HSE06 ΔSCF on r2SCAN+rVV10 geometries predicts that a surface O atom (bonded to H and 2 Al, and to Al of the adsorbate; 0.1 Å above the adsorbate-free surface's top heavy atom; one of 2 alike) beside the adsorbed product of the step O-H* + AlBr3 → O-AlBr2* + HBr on hydroxylated α-Al2O3(0001), with 15.3 bridging OH per nm² (coverage 0.73 per nm²) (remark: its lab check passed, but had no case like this; the product may have lower forms) has a core-level O 1s binding energy (from the vacuum level of the adsorbate-free surface, calibrated to one measured line) of 536.50 eV and a core-level O 1s binding-energy shift (relative to the substrate's own line) of 2.35 eV.

r2SCAN meta-GGA gives C on Si's site next to vanadium (V, which isn't a vacancy) on Si's site in 4H-SiC [P63mc] (4H polytype, charge 0, C1 symmetry, atom: the defect's C, with 4 C as neighbours) a single-atom (Einstein) wavenumber (stiffest axis, with all other atoms held) of 724 cm-1, a single-atom (Einstein) wavenumber (middle axis, with all other atoms held) of 690 cm-1 and a single-atom (Einstein) wavenumber (softest axis, with all other atoms held) of 679 cm-1.

r2SCAN ΔSCF on r2SCAN+rVV10 geometries predicts that a Cl atom (in ClH2Si; bonded to Si; accepting an H bond from N) of the adsorbed product of the step N-H* + SiH2Cl2 → N-SiH2Cl* + HCl on Si(100)(2×1) with 0.5 ML NH$_2$ and 0.5 ML H paired on each dimer, with NH$_2$ confined to one side of the row (areal coverage of 0.85 per square nanometer) (remark: its lab check passed, but had no case like this; the product may have lower forms) has a core-level Cl 2p3/2 binding energy (from the vacuum level of the adsorbate-free surface, calibrated to one measured line) of 204.22 eV.

r2SCAN+rVV10 predicts that a 2-atom Rh cluster on hydroxylated monoclinic HfO$_2$($\bar{1}$11), with 2.3 terminal OH and 2.3 bridging OH per nm² (most stable structure located, not reacted with the substrate) (remark: this method missed its lab check; may include a change of the surface itself; rests on an intact structure that is metastable against reacting with the surface) has a binding energy per atom against isolated adatoms (positive if bound) of 0.21 eV and an energy to detach one atom as an isolated adatom of 0.43 eV.

DFT-LDA predicts that wz-AlN:Sr,Ge with 25% Sr and 25% Ge as percentages of all cation sites (unstressed, disorder represented by a single Al$_{24}$Sr$_{12}$Ge$_{12}$N$_{48}$ quasirandom cell) has a static permittivity perpendicular to c (at fixed strain) of 11.36 and a static permittivity along c (at fixed strain) of 13.19.

HISS predicts that O vacancy in the vicinity of the a-SiO$_2$/a-La$_2$O$_3$ interface (distance to interface 1 = 3.1 Å, in a-La$_2$O$_3$, La coordination number 4) (remark: one site in one model; shallow levels aren't counted; a charge may be bound only by the small cell; a lower structure may be missing) has a stable charge with the Fermi level at the VBM of amorphous La2O3 of 2 e and a stable charge with the Fermi level at the CBM of amorphous La2O3 of -1 e.

r2SCAN+rVV10//rev-vdW-DF2 predicts that the reaction HfCp2Cl2* + SiH3* → HfCp2Cl* + SiH3Cl* on Si-terminated HfSi(210) (axes b < c < a) (remark: this method puts whole depositions too far uphill) has a reaction energy (each species adsorbed separately) of 0.58 eV.

rev-vdW-DF2 predicts that chd* → cyclo[CH$_2$CHCHCHCHCH]* + H* on the (110) facet of Mo precovered with 3.6 N(CH$_3$)$_2$ per square nanometre (1.12 nm² cell, chd: 1,3-cyclohexadiene) (remark: this method missed its lab check on clean surfaces' barriers; the layer rearranges into a higher form than its reference, and a lower one may exist; any barrier to entering the layer is left out) has an energy of the transition state relative to the gas-phase reactant of -0.95 eV.

DFT (PBEsol) predicts that the band of the O-H stretch of weakly hydrogen-bonded OH bonded to Hf and Si (mixed with the O-H stretch of hydrogen-bonded OH bonded to Si; one mode per cell) at the reacting site after the step O-HfCl3* + glycol → O-HfCl2(OCH2CH2OH)* + HCl (earlier: HfCl4 binds at O-H and loses Cl as HCl) on α-cristobalite SiO$_2$(101) slab bearing 4.9 single silanols (≡Si-OH) per square nanometer of surface (1.6 nm² per periodic cell) (remark: another conformer than in r2SCAN+rVV10; the product may have lower forms) has a mean length of the stretching bonds of 0.980 Å.

ωB97X-D3(BJ) gives the reactant-side complex (gas-phase ligand exchange, ReF$_6$ + Al(C$_2$H$_5$)$_3$ → Re(C$_2$H$_5$)F$_5$ + Al(C$_2$H$_5$)$_2$F) (spin doublet) a Al-F distance (bond that the reaction forms) of 2.20 Å and a Al-F Mayer bond order (bond that the reaction forms) of 0.15.

r2SCAN ΔSCF on r2SCAN+rVV10 geometries gives a Cl atom (in Cl2MoO; bonded to Mo) of the adsorbed product of the step MoO2Cl2 → MoOCl2* + O* on bare Ir(111) slab (areal coverage of 0.98 per square nanometer) (remark: not checked against measurements; the product may have lower forms) a core-level Cl 2p3/2 binding-energy shift (relative to Cl bonded to Mo in gaseous MoO2Cl2, after adding the adsorbate-free surface's work function) of -2.81 eV, an initial-state part of the Cl 2p3/2 shift (relative to Cl bonded to Mo in gaseous MoO2Cl2, after adding the adsorbate-free surface's work function) of -0.23 eV and a final-state (screening) part of the Cl 2p3/2 shift (relative to Cl bonded to Mo in gaseous MoO2Cl2, after adding the adsorbate-free surface's work function) of -2.58 eV.

r2SCAN+rVV10 gives a polar Pca2_1 Hf$_{0.5}$Zr$_{0.5}$O$_2$(001) slab between the Ti faces of two TiN(111) electrodes shorted together (8 cation planes thick, ordered alloy, rock-salt TiN strained to fit the film, single domain, polarization counted from cubic fluorite, with Si in place of all the outermost cations at its top interface, polarized away from the top interface, at the interface that the polarization points away from) (remark: not checked against measurements; an interface reacted; the film became distorted at an interface; the film reconstructed here) an areal density of contacts from the film's O to the electrode's Ti of 22.7 per nm², a shortest length of contacts from the film's O to the electrode's Ti of 1.99 Å, a mean length of contacts from the film's O to the electrode's Ti of 2.17 Å, an areal density of contacts from the film's Si to the electrode's Ti of 10.1 per nm², a shortest length of contacts from the film's Si to the electrode's Ti of 2.43 Å and a mean length of contacts from the film's Si to the electrode's Ti of 2.84 Å.

r2SCAN meta-GGA gives RuSi [Pm$\bar{3}$m] (under uniaxial tension along [221], all other stress components relaxed) a volume change (at 1% tensile strain) of 0.3 %, a volume change (at 2.5% tensile strain) of 0.8 % and a volume change (at 5% tensile strain) of 1.8 %.

harmonic transition-state theory on r2SCAN+rVV10//rev-vdW-DF2 gives the surface reaction Al(CH$_3$)$_2$(ads) + NiCl$_2$(ads) → Al(CH$_3$)$_2$Cl(ads) + NiCl(ads) on Ni(111) (remark: the same calculation in rev-vdW-DF2 missed its lab check on barriers; a bond is so stretched that an adsorbate may be little more than its pieces; a pose with a barely broken bond is lower; only an estimate, as no saddle converged) a log10 of the backward rate constant in s⁻¹ (300 °C, per site at unit coverages) of 11.7.

HSE06 ΔSCF on r2SCAN+rVV10 geometries gives an O atom (bonded to C and Ti, and to Mg of the surface; one of 4 alike) of intact adsorbed Ti(OiPr)4 on clean MgO(100) (areal coverage of 0.57 per square nanometer) (remark: its lab check passed, but had no case like this) a core-level O 1s binding energy (from the vacuum level of the adsorbate-free surface, calibrated to one measured line) of 535.44 eV and a core-level O 1s binding-energy shift (relative to the substrate's own line) of 1.74 eV.

optB88-vdW//rev-vdW-DF2 predicts that the Langmuir–Hinshelwood step Si$_2$H$_6$* + Cl* → SiH$_3$SiH$_2$* + HCl* on Cl-precovered (9.0 Cl per nm²), Si-terminated CoSi$_2$(111) (slab cell with a surface area of 1.12 nm²) (remark: not checked against measurements; the surface itself rearranges; the layer rearranges into a higher form than its reference, and a lower one may exist; an adsorbed state may be short-lived; may include a further rebuilding of the surface) has a reaction energy (each species adsorbed separately) of 1.27 eV.

r2SCAN+rVV10 predicts that the reaction C2H2(g) → C2H2* (addition to dangling bonds; one C atom bonds to each site) at two top atoms that face each other across a trough (bare Ge and bare Ge) on H-terminated Si(110) except at the reaction site (in-plane supercell area 1.25 nm²) (remark: not checked against measurements) has an adsorption energy before reaction (negative if bound) of -0.15 eV and a reaction energy (from the separated reactants to the product) of -2.22 eV.

r2SCAN-D4//ωB97X-D3(BJ) gives the gas-phase insertion WH2Cp2 + SiHCl → WH(SiH2Cl)Cp2 (remark: the same calculation in ωB97M-V missed its lab check on activation energies) an activation enthalpy at 298 K (from separated reactants, singlet path) of -54.3 kJ/mol.

G0W0@ωB97X-D3(BJ)//ωB97X-D3(BJ) predicts that gaseous GaH2(NiPr2) (name: (diisopropylamido)dihydridogallium) (remark: not checked against measurements) has a binding energy of occupied level 14 (counted from the highest, with levels of like energy grouped) of 18.2 eV, a binding energy of occupied level 15 (counted from the highest, with levels of like energy grouped) of 19.8 eV, a binding energy of occupied level 16 (counted from the highest, with levels of like energy grouped) of 22.3 eV, a binding energy of occupied level 17 (counted from the highest, with levels of like energy grouped) of 23.0 eV, a binding energy of occupied level 18 (counted from the highest, with levels of like energy grouped) of 25.1 eV and a binding energy of occupied level 19 (counted from the highest, with levels of like energy grouped) of 25.3 eV.

G0W0@ωB97X-D3(BJ)//ωB97X-D3(BJ) predicts that gaseous CH3OO (name: methylperoxyl radical) (remark: not checked against measurements) has a binding energy of occupied level 7 (counted from the highest, with levels of like energy grouped) of 15.0 eV, a binding energy of occupied level 8 (counted from the highest, with levels of like energy grouped) of 17.0 eV, a binding energy of occupied level 9 (counted from the highest, with levels of like energy grouped) of 17.4 eV, a binding energy of occupied level 10 (counted from the highest, with levels of like energy grouped) of 17.5 eV, a binding energy of occupied level 11 (counted from the highest, with levels of like energy grouped) of 17.9 eV and a binding energy of occupied level 12 (counted from the highest, with levels of like energy grouped) of 18.0 eV.

RPBE//rev-vdW-DF2 gives SiH2Cl adsorbed on Si-terminated MnP-type RhSi(011) (axes b < a < c) precovered with 4.4 PF3 per nm² (slab cell with a surface area of 1.58 nm²) (remark: the same calculation in rev-vdW-DF2 missed its lab check on clean surfaces; an adsorbed state may be short-lived) a change in adsorption energy from the clean surface (positive if weaker) of 1.45 eV.

r2SCAN+rVV10 predicts that one N2 molecule in Zr$_2$Al$_2$O$_7$ in the amorphous state (at one cell's bottleneck, in a ring of 3 Al, 2 Zr and 5 O atoms, centred 1.27 Å from the nearest atom of the undisturbed glass, closest contact N to O 2.07 Å) (remark: not checked against measurements; a learned potential made the glass; bonds of the glass change; for the intact gas, which may also react with the glass; the gas is partly an ion, which semilocal DFT favours; one of the path's saddles is unconfirmed, so the barrier may be too low; a lower path may be missing) has a barrier to permeation (highest point of the easiest path through the glass, relative to the free gas) of 4.98 eV, a barrier to diffusion (highest point of the easiest path through the glass, relative to the lowest site) of 2.41 eV and a zero-point correction to the barrier to permeation of 0.07 eV.

r2SCAN+rVV10//rev-vdW-DF2 gives the elementary step H$_2$* → 2 H* on the Si-terminated (110) surface of Mo$_3$Si bearing 8.9 preadsorbed Cl per nm² (slab cell with a surface area of 1.35 nm²) (remark: not checked against measurements) a reaction energy (each species adsorbed separately) of -0.72 eV.

RPBE on rescaled r2SCAN geometries gives a freestanding nanowire (growth direction [100], diameter 0.63 nm) of Ta$_2$Si [I4/mcm] (12-atom Ta$_8$Si$_4$ repeat unit) a density of states at the Fermi level of 0.545 states/(eV atom).